Crystal; Case; Functional; Remark; Quadrupole coupling C_Q of ⁶⁷Zn [MHz]; Field-gradient asymmetry η
a-InGaZnO4 (cooling rate 3 K/ps); "Zn atom (bonded to 4 O; 3.96 Å from the defect) at an O vacancy holding one H (charge -1; as H on metal; the missing O was bonded to 2 In, 1 Ga and 1 Zn; nearest metals Zn at 1.7 Å, Ga at 1.7 Å, In at 2.0 Å, In at 2.3 Å and Zn at 3.2 Å)"; r2SCAN meta-GGA; "such values missed their lab check; a learned potential made the glass; it may ionize in a larger cell; metals trap two of the electrons, and in HSE06 such forms are almost never as stable as charge +1"; -20.6; 0.38